Calculations on SiGe (F-43m) with In on 6.25% of the Si sites (1.5×10²¹ cm⁻³) (ordered alloy, periodic array of neutral dopants, at the undoped r2SCAN lattice, no spin-orbit coupling) with HSE06 on r²SCAN geometries (remark: not checked against measurements) yield a spectral weight retained by the unfolded band at EF of 68 %, an In character of the band at the Fermi surface of 9.5 % and a projection of the pristine host band onto the atom the dopant replaces, at the Fermi surface of 2.5 %. With TASK on r²SCAN+rVV10 geometries, we obtain for 2H-MoTe2 (space group P63/mmc) with As replacing 2.08% of the Te atoms (5.4×10²⁰ cm⁻³) (non-SOC calculation, bulk layered phase, ordered array of charge-neutral dopants, undoped lattice constants from r2SCAN+rVV10) (remark: not checked against measurements) a spectral weight retained by the unfolded band at EF of 55 %, an As character of the band at the Fermi surface of 7.7 % and a projection of the pristine host band onto the atom the dopant replaces, at the Fermi surface of 0.6 %. With LAK on r²SCAN geometries, we obtain for Si-doped InP (F-43m, 3.1×10²⁰ cm⁻³, 1.56% of P sites substituted) (ordered neutral dopants, r2SCAN+rVV10 lattice parameters of the pristine host, spin-orbit coupling neglected) (remark: not checked against measurements) a spectral weight retained by the unfolded band at EF of 69 %, a Si character of the band at the Fermi surface of 7.7 % and a projection of the pristine host band onto the atom the dopant replaces, at the Fermi surface of 1.2 %. With LAK on r²SCAN geometries, we obtain for Fd-3m Si_(1−x)Bi_x with x = 1.56% (7.7×10²⁰ substitutional Bi atoms per cm³) (regularly spaced neutral dopants, constrained to the pristine r2SCAN cell, no SO coupling) (remark: not checked against measurements) a spectral weight retained by the unfolded band at EF of 68 %, a Bi character of the band at the Fermi surface of 8.5 % and a projection of the pristine host band onto the atom the dopant replaces, at the Fermi surface of 1.6 %. With LAK on r²SCAN geometries, we obtain for P63mc ZnO containing 2.6×10²¹ cm⁻³ of I_O substitutional defects (6.25% of O sites) (regularly spaced neutral dopants, constrained to the pristine r2SCAN cell, no SO coupling) (remark: not checked against measurements) a spectral weight retained by the unfolded band at EF of 69 %, an I character of the band at the Fermi surface of 1.7 % and a projection of the pristine host band onto the atom the dopant replaces, at the Fermi surface of 3.5 %. Calculations on SiGe (F-43m) with Bi on 3.12% of the Si sites (7.3×10²⁰ cm⁻³) (ordered alloy, periodic array of neutral dopants, at the undoped r2SCAN lattice, no spin-orbit coupling) with LAK on r²SCAN geometries (remark: not checked against measurements; the band is ill-defined at some k-points) yield a spectral weight retained by the unfolded band at EF of 61 %, a Bi character of the band at the Fermi surface of 8.3 % and a projection of the pristine host band onto the atom the dopant replaces, at the Fermi surface of 1.5 %.